First-principles data

formula; system; method; remark; shortest C-Rh distance (adsorbate C, surface Rh) [Å]; shortest H-Rh distance (adsorbate H, surface Rh) [Å]; longest zinc-carbon bond length in the adsorbate [Å]; internal C-H bond length of the adsorbate [Å]; longest C-C bond length in the adsorbate [Å]
Zn(C₂H₅)₂ on Rh(111) precovered with C5HF6O2 (hfac) at 1.3 per nm²; 1.57 nm² cell, hfac: hexafluoroacetylacetonate; rev-vdW-DF2; "an adsorbed state may be short-lived; it may split as it lands"; 2.51; 1.93; 2.01; 1.15; 1.53